- MnPdTe2 [R3m], Bi substituting for Te (next to 3 Mn and 1 Pd), 1 in 14: rev-vdW-DF2 (remark: doubtful: it includes the strain energy of another functional's geometry) substitution energy E_sub 0.89 eV
- Sc8SnSb5 [I-4], As substituting for Sb (site 1 of 2), 1 in 10: HSE06 substitution energy E_sub -0.58 eV
- 1T-TiSe2 [P-3m1], Co substituting for Ti, 1 in 9: HSE06 (remark: doubtful: it includes the strain energy of another functional's geometry) substitution energy E_sub 3.32 eV
- monoclinic In3GaSb4 [Cm], substitutional tin impurity at the antimony site (SnSb) (site 6 of 8), 1 in 24: vdW-DF2 (remark: doubtful: it includes the strain energy of another functional's geometry) substitution energy E_sub 0.64 eV
- Y4SbAsSe2 [P2/m], W substituting for Sb, 1 in 4: MACE-MPA-0 (machine-learned potential) substitution energy E_sub 5.81 eV
- orthorhombic Ca2IrNi4Sb3 [C222], substitutional iron impurity at the nickel site (FeNi) (site 3 of 3), 1 in 12: vdW-DF-cx (remark: doubtful: it includes the strain energy of another functional's geometry) substitution energy E_sub 0.30 eV
- orthorhombic AuAg5In2 [Pbam], substitutional cadmium impurity at the silver site (CdAg) (site 3 of 3), 1 in 20: MS-B86bl (remark: doubtful: it includes the strain energy of another functional's geometry) substitution energy E_sub 0.10 eV
- K2NiF4-type Ba2SnO4, substitutional sodium impurity at the barium site (NaBa), 1 in 10: HSE06 (remark: doubtful: it includes the strain energy of another functional's geometry) substitution energy E_sub 5.46 eV
- monoclinic Zn3SSeTe [Pm], substitutional antimony impurity at the tellurium site (SbTe) (site 1 of 2), 1 in 4: HSE06 (remark: doubtful: it includes the strain energy of another functional's geometry) substitution energy E_sub 1.88 eV
- Ni3In2Se2 [R-3m], N substituting for Se, 1 in 8: r²SCAN+SOC substitution energy E_sub 1.54 eV
- CrCoGe [P63/mmc], Si substituting for Ge, 1 in 12: SevenNet-l3i5 (machine-learned potential) substitution energy E_sub -0.83 eV
- Nb2Pt3 [C2/m], Ag substituting for Pt (next to 8 Nb and 4 Pt), 1 in 21: SevenNet-0 (machine-learned potential) substitution energy E_sub 1.79 eV
- orthorhombic Ag2HgGeS2Se2 [Fmm2], substitutional bismuth impurity at the selenium site (BiSe), 1 in 8: MACE-MPA-0+D3(BJ) (machine-learned potential) substitution energy E_sub 0.90 eV
- HgZnS2 [Pna21], P substituting for S (site 1 of 2), 1 in 16: HSE06 (remark: doubtful: it includes the strain energy of another functional's geometry) substitution energy E_sub 2.48 eV
- orthorhombic HfTi5C2N4 [Pmm2], substitutional zirconium impurity at the titanium site (ZrTi) (site 5 of 5), 1 in 20: r2SCAN substitution energy E_sub 0.16 eV
- WO3 [P212121], Mo substituting for W, 1 in 8: r2SCAN substitution energy E_sub 1.09 eV
- monoclinic HfS3 [P21/m], substitutional cerium impurity at the hafnium site (CeHf), 1 in 12: r²SCAN+D3(BJ)-ATM substitution energy E_sub -0.40 eV
- triclinic Bi4Sb2Se4Te5 [P1], substitutional silicon impurity at the antimony site (SiSb) (next to 4 Se and 2 Te), 1 in 4: LDA substitution energy E_sub 0.52 eV
- D022 NbAl3 [I4/mmm], Ge substituting for Al (site 2 of 2), 1 in 27: r2SCAN substitution energy E_sub 0.71 eV
- SrRhNiGa2 [I-4m2], Pt substituting for Rh, 1 in 5: PBEsol substitution energy E_sub -0.35 eV
- Cu2Al3 [P-3m1], As substituting for Al (6-fold site), 1 in 18: r2SCAN (remark: doubtful) substitution energy E_sub 1.11 eV
- hexagonal Sc4C2SbP [P-6m2], substitutional bismuth impurity at the antimony site (BiSb), 1 in 4: PET-OMAD-S (machine-learned potential) substitution energy E_sub 0.22 eV
- SrYF5 [C2/c], Cd substituting for Y, 1 in 4: PET-OMat-S (machine-learned potential) substitution energy E_sub 10.12 eV
- rhombohedral La3Ir8In [R3m], substitutional germanium impurity at the indium site (GeIn), 1 in 4: HSE06 substitution energy E_sub 0.09 eV